Computed values

aqueous [AsO2(C6H4O2)]³⁻, trigonal pyramidal, singlet, ligand bound by 1 phenolic O; ligand, in any protonation state: catecholate; B3LYP-D4/C-PCM with 12 explicit outer waters; average bond distance between As and the ligand's phenolic O 1.955 Å; average As–O distance to the oxo ligands 1.750 Å; n_HB donated to outer-shell waters 0.00; hydrogen-bond number N_HB (donor: outer waters, acceptor: solute) 10